First-principles data

At the r2SCAN level, Te substituting for P in BaPt2P in I41/amd (1 in 8) shows a substitution energy of 0.56 eV.
According to r2SCAN, Zn substituting for Hg in CsRbCdHgSb2 in P3m1 (1 in 4) has a substitution energy of 0.02 eV.
According to HSE06, Ca at the Lu position in pyrochlore Lu$_2$O$_7$Sn$_2$ (1 in 8) (remark: doubtful: it includes the strain energy of another functional's geometry) has a substitution energy of 4.57 eV.
At the PBEsol level, Mn at the Ta position in cubic Co$_2$CuTa in Fm$\bar{3}$m (1 in 8) shows a substitution energy of 1.28 eV.
According to vdW-DF3-opt1, Si at the C position (site 2 of 6) in rhombohedral Al$_4$C$_6$Hf$_2$Zr in R3m (1 in 24) (remark: doubtful: it includes the strain energy of another functional's geometry) has a substitution energy of 3.17 eV.
According to r2SCAN+rVV10, S at the F position (site 1 of 3) in monoclinic BBaF$_3$O in P2$_1$/c (1 in 24) (remark: doubtful: the cell isn't fully relaxed) has a substitution energy of 6.10 eV.
According to PBEsol, Co at the Ir position (next to 2 In and 10 Ir) in tetragonal InIr$_8$ in I4/mmm (1 in 24) has a substitution energy of -0.07 eV.
According to PBEsol, Mg at the In position (next to 9 In) in trigonal CoIn$_8$ in P31m (1 in 24) has a substitution energy of -0.02 eV.
At the MACE-MPA-0 (machine-learned potential) level, Zn substituting for Au (site 1 of 3) in Y4Au3Al in Pmm2 (1 in 12) shows a substitution energy of 1.07 eV.
At the PBEsol level, Sb at the Te position (site 3 of 4) in rhombohedral Cd$_5$Te$_6$Zn in R3 (1 in 12) shows a substitution energy of 1.54 eV.
At the r2SCAN level, Ca substituting for La in La2Ir4CuP3 in P-4m2 (1 in 6) shows a substitution energy of 0.80 eV.
At the r2SCAN level, In at the Al position in cubic AlCu$_2$Ti in Fm$\bar{3}$m (1 in 8) shows a substitution energy of 0.74 eV.
According to PBEsol, N at the Sb position in zincblende InSb (1 in 16) has a substitution energy of 1.31 eV.
At the r2SCAN+SOC level, Zr at the Ta position (site 3 of 3) in rhombohedral C$_5$Ta$_3$TiV in R3m (1 in 12) (remark: doubtful: the cells may differ in a second way, such as a distortion that only some of them made, so their differences needn't come from the stated change) shows a substitution energy of -0.55 eV.
According to mBEEF, Pb at the Sn position in hexagonal BiRbSn in P6$_3$mc (1 in 8) (remark: doubtful: it includes the strain energy of another functional's geometry) has a substitution energy of -0.07 eV.
According to MACE-MPA-0 (machine-learned potential), In at the Ge position (site 4 of 5) in monoclinic ordered Sn$_{0.1}$Ge$_{0.9}$ in Cm (1 in 27) has a substitution energy of 0.47 eV.
According to MACE-MPA-0 (machine-learned potential), Ca at the Ba position in tetragonal AuBaGaZn$_2$ in I4mm (1 in 5) has a substitution energy of 0.11 eV.
At the PET-OMat-S (machine-learned potential) level, Mo at the Ti position in tetragonal NbSnTi$_2$ in P4/mmm (1 in 16) shows a substitution energy of 0.52 eV.
At the r2SCAN level, Ni substituting for Co in Nb2Cr3Co in R-3m (1 in 4) (remark: doubtful: a missing or small moment may come from starting with too little spin, or none) shows a substitution energy of -0.29 eV.
At the r2SCAN level, V substituting for Ta (site 3 of 3) in Ta3WO6 in R3 (1 in 12) (remark: doubtful) shows a substitution energy of -2.05 eV.
According to HSE06, N at the C position (3-fold site) in monoclinic C$_3$Cr$_2$Y$_2$ in C2/m (1 in 12) has a substitution energy of -1.33 eV.
According to rMS-RPBEl, Pb substituting for Ga (4-fold site) in Y2Pt4Ga3Si in C222 (1 in 9) (remark: doubtful: it includes the strain energy of another functional's geometry) has a substitution energy of 2.39 eV.
At the mBEEF level, Mn at the Cu position in cubic CuHfMgNi in F$\bar{4}$3m (1 in 8) (remark: doubtful: it includes the strain energy of another functional's geometry) shows a substitution energy of 0.84 eV.
At the r2SCAN level, Tl at the Ga position in monoclinic GaPt$_4$Zn$_3$ in C2/m (1 in 4) shows a substitution energy of 2.00 eV.
According to mBEEF, P at the Se position (site 2 of 2) in tetragonal ordered ZnS$_{0.25}$Se$_{0.75}$ in I$\bar{4}$2m (1 in 12) (remark: doubtful: it includes the strain energy of another functional's geometry) has a substitution energy of 2.22 eV.
According to r2SCAN+rVV10, Pb substituting for Sb in Bi2Sb2S3 in R-3m (1 in 8) has a substitution energy of 0.58 eV.
According to r2SCAN, Fe at the Mn position (site 1 of 2) in tetragonal MgMn$_5$O$_8$ in I$\bar{4}$m2 (1 in 10) (remark: not the ground state) has a substitution energy of 1.52 eV.
At the r2SCAN level, Ni substituting for Rh in Mg2RhSn in P63/mmc (1 in 8) shows a substitution energy of 0.85 eV.
At the MACE-MPA-0 (machine-learned potential) level, Ga at the Al position (next to 6 Al, 1 Pt and 7 Rh) in monoclinic Al$_6$PtRh$_5$ in C2/m (1 in 18) shows a substitution energy of 0.81 eV.
At the r2SCAN level, Si at the P position (4-fold site) in hexagonal AlCa$_3$Na$_3$P$_4$ in P6$_3$mc (1 in 16) shows a substitution energy of 2.81 eV.
According to PBEsol, N at the S position (site 1 of 3) in orthorhombic Pb$_5$S$_3$Se$_3$Sn in Pmm2 (1 in 12) (remark: doubtful) has a substitution energy of 3.06 eV.
According to optB88-vdW, Hg at the Al position (site 4 of 6) in triclinic Al$_6$IrNi$_4$Pt in P1 (1 in 18) (remark: doubtful: it includes the strain energy of another functional's geometry) has a substitution energy of 2.37 eV.